| Compound | Space group | Functional | Remark | Energy of mixing from HfVSn and ZrVSn in the I4/mmm structure [meV/atom] |
|---|---|---|---|---|
| HfSn2V2Zr | Cmcm | r2SCAN+D3(BJ)-ATM+SOC | doubtful: the cell and its end members may not have kept one structure | 0.561 |